DFT results

Calculations on C12H12CdCl2N2O2 [P-1, #2] with r2SCAN+rVV10 yield an average volume of nitrogen atoms by Bader partitioning of 14.0 Å^3, an average volume of hydrogen atoms by Bader partitioning of 5.6 Å^3, an average volume of cadmium atoms by Bader partitioning of 15.6 Å^3, an average volume of carbon atoms by Bader partitioning of 8.5 Å^3, an average volume of oxygen atoms by Bader partitioning of 14.1 Å^3 and an average volume of chlorine atoms by Bader partitioning of 28.1 Å^3.

With DFT-r2SCAN, we obtain for CeTcMnSi2 [I-4m2] an average volume of cerium atoms by Bader partitioning of 19.6 Å^3, an average volume of technetium atoms by Bader partitioning of 19.0 Å^3, an average volume of manganese atoms by Bader partitioning of 12.7 Å^3 and an average volume of silicon atoms by Bader partitioning of 17.5 Å^3.

With DFT-r2SCAN, we obtain for SrTcF6 [R-3m, #166] an average volume of strontium atoms by Bader partitioning of 16.8 Å^3, an average volume of technetium atoms by Bader partitioning of 10.4 Å^3 and an average volume of fluorine atoms by Bader partitioning of 13.3 Å^3.

Calculations on La3SiBr3 [I4132, #214] with r2SCAN+rVV10 yield an average volume of lanthanum atoms by Bader partitioning of 24.7 Å^3, an average volume of silicon atoms by Bader partitioning of 34.8 Å^3 and an average volume of bromine atoms by Bader partitioning of 38.1 Å^3.

Calculations on Rb2NiF6 [Fm-3m, #225] with r2SCAN+U yield an average volume of rubidium atoms by Bader partitioning of 24.5 Å^3, an average volume of nickel atoms by Bader partitioning of 6.0 Å^3 and an average volume of fluorine atoms by Bader partitioning of 14.9 Å^3.

With r2SCAN+rVV10, we obtain for TlHgAuS2 [P2/c, #13] an average volume of thallium atoms by Bader partitioning of 28.7 Å^3, an average volume of mercury atoms by Bader partitioning of 22.4 Å^3, an average volume of gold atoms by Bader partitioning of 25.7 Å^3 and an average volume of sulfur atoms by Bader partitioning of 24.4 Å^3.

Calculations on Cs2Tl2PtO6 [C2/m, #12] with DFT-r2SCAN yield an average volume of cesium atoms by Bader partitioning of 31.1 Å^3, an average volume of thallium atoms by Bader partitioning of 17.6 Å^3, an average volume of platinum atoms by Bader partitioning of 12.8 Å^3 and an average volume of oxygen atoms by Bader partitioning of 14.1 Å^3.

Calculations on BaSr3Bi2O [I4mm, #107] with r2SCAN+rVV10 yield an average volume of barium atoms by Bader partitioning of 31.3 Å^3, an average volume of strontium atoms by Bader partitioning of 20.5 Å^3, an average volume of bismuth atoms by Bader partitioning of 58.9 Å^3 and an average volume of oxygen atoms by Bader partitioning of 17.9 Å^3.

Calculations on Rb4SrU3S12 [Im-3m, #229] with r2SCAN+rVV10 yield an average volume of rubidium atoms by Bader partitioning of 28.6 Å^3, an average volume of strontium atoms by Bader partitioning of 17.3 Å^3, an average volume of uranium atoms by Bader partitioning of 17.5 Å^3 and an average volume of sulfur atoms by Bader partitioning of 32.4 Å^3.

With DFT-r2SCAN, we obtain for Pd2Au3Sn8 [P2/m, #10] an average volume of palladium atoms by Bader partitioning of 21.0 Å^3, an average volume of gold atoms by Bader partitioning of 25.3 Å^3 and an average volume of tin atoms by Bader partitioning of 23.8 Å^3.

Calculations on CaLa2Ag9 [R-3m, #166] with DFT-r2SCAN yield an average volume of calcium atoms by Bader partitioning of 15.8 Å^3, an average volume of lanthanum atoms by Bader partitioning of 24.1 Å^3 and an average volume of silver atoms by Bader partitioning of 22.0 Å^3.

Calculations on Zn2I3Br [Pmm2] with r2SCAN+rVV10 yield an average volume of zinc atoms by Bader partitioning of 15.1 Å^3, an average volume of iodine atoms by Bader partitioning of 45.0 Å^3 and an average volume of bromine atoms by Bader partitioning of 37.3 Å^3.

With DFT-r2SCAN, we obtain for Na3Li3CdCl8 [R-3m] an average volume of sodium atoms by Bader partitioning of 9.0 Å^3, an average volume of lithium atoms by Bader partitioning of 3.8 Å^3, an average volume of cadmium atoms by Bader partitioning of 15.5 Å^3 and an average volume of chlorine atoms by Bader partitioning of 32.3 Å^3.

Calculations on NbV6W [Amm2, #38] with DFT-r2SCAN yield an average volume of niobium atoms by Bader partitioning of 17.2 Å^3, an average volume of vanadium atoms by Bader partitioning of 12.6 Å^3 and an average volume of tungsten atoms by Bader partitioning of 21.5 Å^3.

With r2SCAN+U, we obtain for Bi3CoO7 [Ama2] an average volume of bismuth atoms by Bader partitioning of 16.2 Å^3, an average volume of cobalt atoms by Bader partitioning of 7.8 Å^3 and an average volume of oxygen atoms by Bader partitioning of 12.7 Å^3.

With DFT-r2SCAN, we obtain for Y(SeO3)Br [Pnma, #62] an average volume of yttrium atoms by Bader partitioning of 13.0 Å^3, an average volume of selenium atoms by Bader partitioning of 16.2 Å^3, an average volume of bromine atoms by Bader partitioning of 39.0 Å^3 and an average volume of oxygen atoms by Bader partitioning of 16.1 Å^3.

With r2SCAN+U, we obtain for LaAlNpO6 [P-31c, #163] an average volume of lanthanum atoms by Bader partitioning of 19.3 Å^3, an average volume of aluminum atoms by Bader partitioning of 3.2 Å^3, an average volume of neptunium atoms by Bader partitioning of 14.0 Å^3 and an average volume of oxygen atoms by Bader partitioning of 14.7 Å^3.

With r2SCAN+U, we obtain for SrCeScO4 [Cmc21, #36] an average volume of strontium atoms by Bader partitioning of 16.6 Å^3, an average volume of cerium atoms by Bader partitioning of 18.8 Å^3, an average volume of scandium atoms by Bader partitioning of 8.0 Å^3 and an average volume of oxygen atoms by Bader partitioning of 14.7 Å^3.

Calculations on Sr4RhAg2 [C2/m, #12] with DFT-r2SCAN yield an average volume of strontium atoms by Bader partitioning of 26.3 Å^3, an average volume of rhodium atoms by Bader partitioning of 51.1 Å^3 and an average volume of silver atoms by Bader partitioning of 39.8 Å^3.

Calculations on SrMo2Ge2C [P4/mmm, #123] with DFT-r2SCAN yield an average volume of strontium atoms by Bader partitioning of 17.4 Å^3, an average volume of molybdenum atoms by Bader partitioning of 15.5 Å^3, an average volume of germanium atoms by Bader partitioning of 21.5 Å^3 and an average volume of carbon atoms by Bader partitioning of 12.2 Å^3.

Calculations on MgRhBi [F-43m] with DFT-r2SCAN yield an average volume of magnesium atoms by Bader partitioning of 6.6 Å^3, an average volume of rhodium atoms by Bader partitioning of 27.2 Å^3 and an average volume of bismuth atoms by Bader partitioning of 30.4 Å^3.

Calculations on Nb5O9 [P-1] with DFT-r2SCAN yield an average volume of niobium atoms by Bader partitioning of 10.8 Å^3 and an average volume of oxygen atoms by Bader partitioning of 12.5 Å^3.

Calculations on Ba2BiIrO6 [Fm-3m, #225] with DFT-r2SCAN yield an average volume of barium atoms by Bader partitioning of 23.4 Å^3, an average volume of bismuth atoms by Bader partitioning of 15.6 Å^3, an average volume of iridium atoms by Bader partitioning of 11.1 Å^3 and an average volume of oxygen atoms by Bader partitioning of 13.3 Å^3.

With DFT-r2SCAN, we obtain for SrPtAuIn [R3m] an average volume of strontium atoms by Bader partitioning of 19.8 Å^3, an average volume of platinum atoms by Bader partitioning of 28.7 Å^3, an average volume of gold atoms by Bader partitioning of 28.9 Å^3 and an average volume of indium atoms by Bader partitioning of 21.3 Å^3.